{"compound": "amorphous mixed oxide of indium, gallium and zinc in the atomic proportions 2:3:1", "system": "Ga atom (bonded to 5 O at 1.89 to 2.19 Å), quenched sample no. 5, free of defects", "method": "r²SCAN with semicore states", "remark": "such values missed their lab check; a learned potential made the glass", "⁷¹Ga quadrupole coupling C_Q (eQV_zz/h) [MHz]": -7.8}
{"compound": "amorphous In-Ga oxide (In:Ga = 1:5)", "system": "O atom (neighbours Ga at 1.83 Å (which has 4 O), Ga at 1.88 Å (4 O), Ga at 1.92 Å (4 O); 2.42 Å from the defect) at an O vacancy (charge +2; the missing O was bonded to 3 Ga; nearest metals Ga at 2.2 Å, Ga at 2.6 Å, Ga at 2.9 Å, Ga at 3.1 Å and Ga at 3.1 Å), 1 eV broadening, energy scale calibrated to ZnO's measured peak", "method": "r²SCAN with a full core hole", "remark": "not checked against measurements; a learned potential made the glass", "O K-edge σ_abs at peak 1 of 2 [Mb]": 1.22, "O K-edge absorption cross section at the 2nd of 2 peaks [Mb]": 0.36}
{"compound": "the gas-phase reaction NbCl5(AsH3) → NbCl5 + AsH3", "method": "a collision-limit estimate on ωB97M-V//PBE0-D3(BJ)", "remark": "not checked against measurements; at the collision or kT/h limit", "maximum possible log10 k∞ at 300 °C, k∞ in s⁻¹": 13.1}
{"compound": "surface reaction Zn(C₂H₅)₂_ads → Zn(C₂H₅)_ads + C₂H₅_ads on Rh(111) with a Zn precoverage of 15.9 × 10¹⁴ atoms/cm²", "system": "1.01 nm² of surface per periodic cell", "method": "harmonic transition-state theory on RPBE//rev-vdW-DF2", "remark": "may be too fast, as any rise to the separated fragments isn't counted; the reactant is unbound in this method, so this means little", "200 °C forward rate constant, log10(k/s⁻¹)": 8.3, "300 °C forward rate constant, log10(k/s⁻¹)": 8.9, "400 °C forward rate constant, log10(k/s⁻¹)": 9.4}
{"compound": "SiO₂(101) (α-cristobalite, 4.9 single silanols/nm²)", "system": "reaction Mg-O-H* + Sn(NMe2)4 → Mg-O-Sn(NMe2)3* + HNMe2 (next cycle's ligand exchange; following O-H* + MgCp2 → O-Mg(C5H5)* + CpH and then O-Mg(C5H5)* + H2O → O-Mg(OH)* + CpH; the grafted Mg is bonded to two O and one OH of the surface), calculated in a cell of 1.63 square nanometers", "method": "RPBE//r²SCAN+rVV10", "remark": "not checked against measurements; includes a rearrangement of the surface; the reference surface relaxed to a lower form; the starting fragment isn't quite the equation's", "energy of adsorption of the unreacted species (exothermic taken as negative) [eV]": -0.20}
{"compound": "thermal ALD of CuAl on Al/Cu-terminated η2-CuAl(001) (axes b < c < a) from Cu(hfac)2, then AlH3(N(CH3)3)", "system": "doses: 10 Pa for 2 s then 100 Pa for 10 s, with 5 s purges, hfac: hexafluoroacetylacetonate", "method": "a mean-field microkinetic model on RPBE//rev-vdW-DF2 (worse than guessing on published processes)", "remark": "this model missed its lab check; the precursor already loosens a ligand as it lands; the model has no sink for the precursor's carbon, so any that stays limits growth; some by-products' volatility is assumed; saturation is unsure, as dense layers rebuild the surface; the cycles deposit an excess of the co-reactant's metal, off the film's composition, with solid Al2O3 favoured; the co-reactant alone keeps depositing its own metal", "net growth per cycle of aluminum at a deposition temperature of 300 °C [atoms/nm²]": 1.7e+06, "net growth per cycle of copper at a deposition temperature of 300 °C [atoms/nm²]": 0.20}
{"compound": "dissociation step *CH₂C → *CH₂ + *C on the Al-terminated (100) facet of NiAl", "method": "harmonic transition-state theory on r²SCAN+rVV10//rev-vdW-DF2", "remark": "the same calculation in rev-vdW-DF2 missed its lab check on barriers", "200 °C forward rate constant, log10(k/s⁻¹)": -2.6, "300 °C forward rate constant, log10(k/s⁻¹)": 0.1, "400 °C forward rate constant, log10(k/s⁻¹)": 2.1, "log10 of the reverse rate constant in s⁻¹ at 300 °C, per site at unit coverages": -8.1}
{"compound": "Nb4N3", "space_group": "I4/mmm", "system": "Ti migration by the vacancy mechanism, on Nb's site, paired with a vacancy of Nb", "method": "RPBE on r²SCAN geometries", "remark": "not checked against measurements; activation energies built on it missed their lab check", "migration barrier within the (001) plane [eV]": 3.24, "upper-bound activation energy for migration in three dimensions [eV]": 3.92, "maximum saddle-point energy of the dopant-moving jumps, with the lowest dopant–vacancy pair as zero [eV]": 3.24}
{"compound": "VN", "space_group": "P-6m2", "system": "dissolved Sn, rich limits set by the pure elements or spontaneous vacancies, ignoring other compounds", "method": "r²SCAN", "remark": "not checked against measurements", "equilibrium Ea for interstitial diffusion from the ground-state site, V-rich [eV]": 11.09, "equilibrium Ea for interstitial diffusion from the ground-state site, N-rich [eV]": 13.80}
{"compound": "CH₂CHCH(CH₂)O + O → CH₂CCH(CH₂)O + OH reaction with all species adsorbed on Ir(100)", "method": "harmonic transition-state theory on rev-vdW-DF2", "remark": "this method missed its lab check on barriers", "log10 of the site-normalized forward rate constant in s⁻¹ at unit coverages, 200 °C": 2.3, "log10 of the site-normalized forward rate constant in s⁻¹ at unit coverages, 300 °C": 4.2, "log10 of the site-normalized forward rate constant in s⁻¹ at unit coverages, 400 °C": 5.5, "log10 of the reverse rate constant in s⁻¹ at 300 °C, per site at unit coverages": 2.8}
{"compound": "an extra Ir atom in amorphous TiO2", "system": "charge +1, Fermi level at mid-gap, mean over cells' lowest sites", "method": "r²SCAN+rVV10 on r²SCAN geometries", "remark": "not checked against measurements; a learned potential made the glass", "solution energy with respect to elemental bulk Ir [eV]": 1.27, "solution energy relative to a free Ir atom [eV]": -6.31}
{"compound": "the reaction Pt(acac)2(g) + 3 HCHO(g) → Pt(s) + 3 C2H4(g) + 7 CO(g) + 4 H2(g)", "system": "acac: acetylacetonate", "method": "rev-vdW-DF2", "remark": "this method missed its lab check, putting depositions too far uphill", "ΔEel for the reaction [eV]": 7.06, "free energy change of the reaction at 200 °C, 1 bar of each gas [eV]": -1.17, "free energy change of the reaction at 300 °C, 1 bar of each gas [eV]": -2.63, "free energy change of the reaction at 400 °C, 1 bar of each gas [eV]": -4.08}
{"compound": "solid Ga2(NHtBu)2Cl4", "system": "molecular solid crystallizing in P21/c, primitive cell containing 2 formula units", "method": "r²SCAN+rVV10//rev-vdW-DF2", "remark": "the same calculation in rev-vdW-DF2 missed its lab check on differences between like compounds; melting and decomposition are ignored; a very soft mode may overstate the entropy and pressure", "decimal logarithm of the saturated vapour pressure in Pa at 100 °C": -0.3}
{"compound": "6-atom Bi cluster on CH₃-covered Si(111) with full coverage of one CH₃ on each top-layer Si atom", "system": "minimum-energy piled-up or vertical arrangement", "method": "r²SCAN+rVV10", "min. d(Bi–Bi), intracluster [Å]": 3.01, "d_min(H_surf) [Å]": 3.20, "cluster charge by Bader (QTAIM) partitioning [e]": 0.07, "sum of the Hirshfeld spin moments of the cluster atoms [Bohr magnetons]": 0.0, "metal–support adhesion energy of the whole cluster, with the free cluster held in its adsorbed shape (positive if bound) [eV]": 0.66}
{"compound": "heavily Sn-doped α-Ga₂O₃ (R-3c), [Sn] = 6.5×10²⁰ cm⁻³ (1.56% of Ga sites)", "system": "regularly spaced neutral dopants, constrained to the pristine r2SCAN cell", "method": "r²SCAN", "remark": "not checked against measurements", "(EF − E_CBM)_SOC − (EF − E_CBM)_noSOC for the rigid-band pristine host with the same number of electrons [eV]": 0.000}
{"compound": "amorphous oxide of Ga and Zn in the atomic ratio 5:1", "system": "O atom (bonded to 3 Ga at 1.83 to 1.89 Å) (the lower in coupling of 2 such), quenched sample no. 6, free of defects", "method": "LAK on r²SCAN geometries", "remark": "such values missed their lab check; a learned potential made the glass", "¹⁷O quadrupole coupling constant (C_Q) [MHz]": 5.36}